{"formula": "3-atom ruthenium nucleus on the surface of monolayer MoS2", "case": "lowest-energy geometry found, no chemical reaction with the support", "xc": "rev-vdW-DF2", "remark": "the same calculation in r2SCAN+rVV10 missed its lab check; rests on an intact structure that is metastable against reacting with the surface", "energy to detach one atom as an isolated adatom [eV]": 1.98}
{"formula": "Sn6 cluster on H-terminated Si(111) (one H per top Si atom)", "case": "lowest-energy geometry found, no chemical reaction with the support", "xc": "r2SCAN+rVV10", "remark": "this method missed its lab check; rests on an intact structure that is metastable against reacting with the surface", "energy to detach one atom as an isolated adatom [eV]": 2.82, "energy to split into adsorbed clusters of 4 and 2 atoms [eV]": 3.71, "energy to split into adsorbed clusters of 3 and 3 atoms [eV]": 4.08}
{"formula": "Mn_6 cluster on low-cristobalite SiO2(101) with 4.9 single silanol groups per square nanometre", "case": "lowest-energy geometry found, no chemical reaction with the support", "xc": "r2SCAN+rVV10", "remark": "this method missed its lab check; may include a change of the surface itself; a much lower form may have been missed; rests on an intact structure that is metastable against reacting with the surface; the program warned about an electronic state; its magnetic state differs between methods", "energy to detach one atom as an isolated adatom [eV]": 1.43}